Simulation summary

We ran transition-state theory on r²SCAN+rVV10 on the reaction Si3H8 → SiH(SiH3)2* + H* on amorphous HfO2 with 6.7 OH per nm² (1.19 nm² cell, gas at 10 Pa) (remark: this method missed its lab check on sticking probabilities; one patch of a glass that a learned potential made; the product can fall back, so it assumes a further step that takes 1 s; with estimated vibrations) and found that its log10(r_net / s⁻¹) per site at 150 °C, competing reactions neglected is -17.4, its log10(r_net / s⁻¹) per site at 250 °C, competing reactions neglected is -16.9, its log10(r_net / s⁻¹) per site at 350 °C, competing reactions neglected is -16.6 and its log10(r_net / s⁻¹) per site at 450 °C, competing reactions neglected is -16.4.